[r2SCAN meta-GGA] Sc2ZrIn (100) (space group I4/mmm), t_film = 6.6 Å: surface energy = 1.4 J/m2
[r²SCAN0] LiBa2Sr2Bi3O12 (space group Fmmm): theoretical band gap = 3.0 eV
[DFT-LDA] tungsten dioxide (WO2) (space group Fm-3m), Sc-for-W substitution, substituted fraction x = 1/8: density of states within about 0.4 eV of the Fermi level = 1.054 states/eV per atom
[DFT (PBEsol)] In2AlTe4 (101) (space group I-42m), t_film = 5.7 Å: work function = 3.9 eV
[vdW-DF-cx] AuCu5Sn6 (11-20) (space group R-3), t_film = 3.6 Å (remark: doubtful: it includes the strain energy of another functional's geometry): surface energy = 1.0 J/m2
[HSE06 hybrid DFT] Y5ScN6 (space group C2/m), Si-for-N substitution (site 2 of 2), substituted fraction x = 1/24: substitution energy = 6.3 eV
[HISS] Ga2AlB2As5 (space group Cm), (010) surface, 3.7 Å film: ionization potential = 6.1 eV
[PBEsol+DMFT] L12-ordered Fe3Pt: largest lasting moment of a d shell in the paramagnet = 1.939 μB, largest instantaneous moment of a d shell = 2.472 μB
[HSE06 hybrid DFT] Ca2Zn2CuAl (space group Cmcm) (remark: doubtful): energy of mixing from Ca2Zn3Al and Ca2Cu3Al in the P63/mmc structure = 1.163 meV/atom
[r²SCAN+D3(BJ)] HfTiS3Se (space group Cm), Te-for-S substitution (site 6 of 6), substituted fraction x = 1/18: substitution energy = 1.3 eV
[MS-PBEl] ordered In0.25Ga0.75Sb (space group P3m1), neutral missing Sb atom (site 4 of 4), pure-element reservoirs, 32-atom supercell (remark: doubtful: it includes the strain energy of another functional's geometry): formation energy = 1.7 eV
[r2SCAN meta-GGA] Pt3In2 (space group P63/mmc), Ni-for-Pt substitution, substituted fraction x = 1/24: lattice constant a = 5.602 Å, lattice constant c = 13.79 Å, mean distance from the doped site to its 11 nearest neighbours = 2.792 Å, change in volume per atom = -0.707 %